crystal  space group  case  theory  static relative permittivity supplied to AMSET  effective phonon energy for polar optical scattering [meV]
Au3TaTe4  P-43m  temperature: 900, carriers: electrons, doping: 19  phonons at Γ and the response to a field (r2SCAN+rVV10)  10.6  9
ordered HgW₁.₅Mo₀.₅Se₃S  R-3m  -  phonons at Γ and the response to a field (r2SCAN+rVV10)  13.3  6
HfCuTlTe₃  P2₁/m  temperature: 600, bands: hse06, carriers: electrons, doping: 19  phonons at Γ and the response to a field (r2SCAN+rVV10)  26.5  12
InSbSi2Te6  R3  temperature: 600, bands: hse06, carriers: electrons, doping: 19  phonons at Γ and the response to a field (r2SCAN+rVV10)  24.0  16
CuIr₄Ti₄Li₃Si₄  P-43m  temperature: 900, bands: hse06, carriers: holes, doping: 19  phonons at Γ and the response to a field (r2SCAN)  34.0  28
Au₃Zn₂CuSi₂Te₈  P2  -  phonons at Γ and the response to a field (r2SCAN)  7.0  21
ScAgS₂  R-3m  temperature: 600, bands: hse06, carriers: holes, doping: 19  phonons at Γ and the response to a field (r2SCAN)  29.7  29
CuTlO  I-4m2  temperature: 600, bands: hse06, carriers: holes, doping: 19  phonons at Γ and the response to a field (r2SCAN+U)  13.5  22
IrRhS₃  R-3  temperature: 600, carriers: electrons, doping: 19  phonons at Γ and the response to a field (r2SCAN+rVV10)  19.4  38
half-Heusler BiNiLu  -  temperature: 300, bands: hse06, carriers: holes, doping: 19  phonons at Γ and the response to a field (r2SCAN)  24.2  22
Cu₂SiTe₃  Cc  temperature: 900, bands: hse06, carriers: electrons, doping: 19  phonons at Γ and the response to a field (r2SCAN)  15.9  27
ordered KGa₀.₅Al₀.₅Sn₂  Cc  temperature: 600, bands: hse06, carriers: holes, doping: 19  phonons at Γ and the response to a field (r2SCAN)  21.3  8
ordered Hg₀.₂₅Cd₀.₇₅Sb₀.₇₅As₀.₅P₀.₇₅  P2₁  temperature: 600, bands: hse06, carriers: electrons, doping: 19  phonons at Γ and the response to a field (r2SCAN)  15.4  10
SnS2  Fd-3m  -  phonons at Γ and the response to a field (r2SCAN)  12.6  33
Sr₆GeN₂Se  Pmn2₁  temperature: 600, bands: hse06, carriers: holes, doping: 19  phonons at Γ and the response to a field (r2SCAN)  26.4  29
Sn₃InNaGe₂  P2₁2₁2  temperature: 300, bands: hse06, carriers: electrons, doping: 19  phonons at Γ and the response to a field (r2SCAN)  22.7  11
Ti₂HgCu₆Se₈  P-4m2  temperature: 300, bands: hse06, carriers: electrons, doping: 19  phonons at Γ and the response to a field (r2SCAN)  10.9  14
SnPb₂CaTe₄  R-3m  temperature: 900, bands: hse06, carriers: electrons, doping: 19  phonons at Γ and the response to a field (r2SCAN)  163.4  16
rock-salt SrTe  Fm-3m  -  phonons at Γ and the response to a field (r2SCAN+rVV10)  10.2  21
ZnTl₂SiTe₄  I-42m  temperature: 900, bands: hse06, carriers: holes, doping: 19  phonons at Γ and the response to a field (r2SCAN)  32.4  8
TlBiTeSe  R3m  temperature: 300, bands: hse06, carriers: holes, doping: 19  phonons at Γ and the response to a field (r2SCAN+rVV10)  81.0  16
Cu₆Th₃Ba₃Sb₈  R3  temperature: 300, bands: hse06, carriers: holes, doping: 19  phonons at Γ and the response to a field (r2SCAN+rVV10)  28.7  14
Te₄S  P3₂21  temperature: 300, bands: hse06, carriers: holes, doping: 19  phonons at Γ and the response to a field (r2SCAN+rVV10)  26.5  12
SnPd₃O₈  Pmn2₁  -  phonons at Γ and the response to a field (r2SCAN)  18.5  57